First-principles data

tetragonal strontium lead zirconium oxide SrPbZr2O6 (P4/mmm, no. 123), in the unit cell of SrPbTi2O6 by r²SCAN => ⟨dNN⟩ 2.121 Å, mean distance d_avg of the 6 nearest atoms from the Zr site 1.964 Å